First-principles data

| compound | space group | theory | result |
|---|---|---|---|
| hafnium tin sulfide Hf₂Sn₃S₁₀ | P3̄m1 | MACE-MPA-0+D3(BJ) (machine-learned potential) | formation energy -1.01 eV/atom |
| calcium aluminum carbide Ca₆Al₂C | C2/m | PBEsol | density 2.013 g/cm³; mean distance to the nearest neighbour 2.651 Å; lattice constant a 12.29 Å; lattice constant b 7.098 Å; lattice constant c 7.098 Å; β of the conventional cell 125.3 ° |